PdFe4Hf5 (101) surface (space group P4/mmm), 9.1 Å thick layer; r²SCAN (remark: doubtful: it includes the strain energy of another functional's geometry); surface energy γ 2.58 J/m2
Au3In (space group Pmmn), (001) surface, 20.5 Å film; MACE-MPA-0 (machine-learned potential); surface energy γ 0.49 J/m2
La2SbTe3 (100) surface (space group P4/nmm), 11.1 Å thick layer; r2SCAN+SOC (remark: doubtful: it includes the strain energy of another functional's geometry); surface energy γ 0.74 J/m2
CaZn3Al (space group I4mm), (100) surface, 10.4 Å film; PBEsol; surface energy γ 1.06 J/m2
Hf2CN4 (11-20) surface (space group P-3m1), 3.5 Å thick layer; SevenNet-0 (machine-learned potential); surface energy γ 1.11 J/m2
GaRh3 (111) surface (space group Pm-3m), 13.1 Å thick layer; HSE06 (remark: doubtful: it includes the strain energy of another functional's geometry); surface energy γ 1.67 J/m2
tetragonal CdAg2I4 (101) surface (space group I-42m), 22.7 Å thick layer; PBEsol; surface energy γ 0.11 J/m2
GaZnFe4 (010) surface (space group C2/m), 6.0 Å thick layer; optB88-vdW (remark: doubtful: it includes the strain energy of another functional's geometry); surface energy γ 2.36 J/m2